Simulation summary

| formula | case | functional | remark | mean initial-state Ga 1s BE shift of the 33 atoms with 4 O nearest neighbors (vs. the overall Ga mean) [eV] | mean initial-state Ga 1s BE shift of the 25 atoms with 5 O nearest neighbors (vs. the overall Ga mean) [eV] |
|---|---|---|---|---|---|
| amorphous Ga-Zn oxide (Ga:Zn = 5:1) | 60 Ga atoms, defect-free, quenched sample 8 | DFT (r2SCAN) | not checked against measurements; a learned potential made the glass | -0.04 | 0.03 |